formula & system & method & remark & result \\
\hline
CH$_3$N* → CH$_2$N* + H* on Ru(0001) & - & rev-vdW-DF2 & this method missed its lab check & activation energy (E$_a$) relative to the adsorbed reactant state 0.69 eV \\
the reaction BH2N(CH3)2* → N(CH3)2* + BH2* on Mo(321) & - & RPBE//rev-vdW-DF2 & - & activation energy (E$_a$) relative to the adsorbed reactant state 0.83 eV; E$_a$,app (from the gas-phase reactant) -0.50 eV \\
CH$_2$CH* dissociation into CH$_2$* and CH* on Co(0001) & - & rev-vdW-DF2 & this method missed its lab check & activation energy (E$_a$) relative to the adsorbed reactant state 0.79 eV \\
the reaction Si2H6* → SiH3SiH2* + H* on Mo/Si-terminated tetragonal MoSi2(110) & - & RPBE//rev-vdW-DF2 & an adsorbate has partly split; it probably has a faster way to split & activation energy (E$_a$) relative to the adsorbed reactant state 0.82 eV \\
the reaction Rh(CH2CHCCH2)* → Rh* + CH2CHCCH2* on Rh(211) & - & rev-vdW-DF2 & this method missed its lab check & activation energy (E$_a$) relative to the adsorbed reactant state 0.40 eV \\
reaction AlCpI* → Al(Cp)* + I* on Al-terminated Al3Ti(110) & - & optB88-vdW//rev-vdW-DF2 & the same calculation in rev-vdW-DF2 missed its lab check; only an estimate, as no saddle converged & activation energy (E$_a$) relative to the adsorbed reactant state 0.32 eV \\
decomposition of adsorbed Co(CH$_2$CHCH$_2$)(CO)$_3$ to adsorbed Co(CH$_2$CHCH$_2$)(CO)$_2$ and adsorbed CO on Co/Si-terminated CoSi(100) & - & r2SCAN+rVV10//rev-vdW-DF2 & the same calculation in rev-vdW-DF2 missed its lab check; the energy of spin polarization is rev-vdW-DF2's; the slab's lower magnetic state isn't used & activation energy (E$_a$) relative to the adsorbed reactant state 0.41 eV \\
reaction Ir(Me-amd)(CO)* → Ir(Me-amd)* + CO* on Ir(111) & Me-amd: N,N'-dimethylacetamidinate & rev-vdW-DF2 & this method missed its lab check & activation energy (E$_a$) relative to the adsorbed reactant state 0.57 eV \\
decomposition of adsorbed Sc(CH$_3$)I$_2$ to adsorbed ScI$_2$ and adsorbed CH$_3$ on Al/Sc-terminated Al$_3$Sc(111) & - & optB88-vdW//rev-vdW-DF2 & the same calculation in rev-vdW-DF2 missed its lab check & activation energy (E$_a$) relative to the adsorbed reactant state 0.62 eV \\
the reaction AlBrI3* → AlBrI2* + I* on Al-terminated Al3Ta(110) & - & r2SCAN+rVV10//rev-vdW-DF2 & the same calculation in rev-vdW-DF2 missed its lab check; a bond is so stretched that an adsorbate may be little more than its pieces; an earlier saddle may be higher & activation energy (E$_a$) relative to the adsorbed reactant state 0.07 eV \\
reaction Co(tmeda)Cl2* → Co(CH3N(CH2)CH2CH2N(CH3)CH3)Cl2* + H* on Si-terminated CoSi2(111) & tmeda: tetramethylethylenediamine & r2SCAN+rVV10//rev-vdW-DF2 & the same calculation in rev-vdW-DF2 missed its lab check & activation energy (E$_a$) relative to the adsorbed reactant state 0.93 eV; E$_a$,app (from the gas-phase reactant) -0.96 eV \\
HCN_ads → CN_ads + H_ads on aluminum-terminated theta-phase CuAl$_2$(001) & - & RPBE//rev-vdW-DF2 & the surface itself rearranges & activation energy (E$_a$) relative to the adsorbed reactant state 0.95 eV; E$_a$,app (from the gas-phase reactant) -0.15 eV \\